Computed values

formula  symmetry  functional  lattice constant a [Å]  lattice constant c [Å]  density [g/cm³]  mean distance to the nearest neighbour [Å]  shortest distance from Te to its first shell of neighbours [Å]  longest distance from Te to its first shell of neighbours [Å]
tetragonal Ag1 Mg1 Rb1 Te2  I-4m2  r²SCAN  4.551  15.60  4.862  3.063  2.859  2.859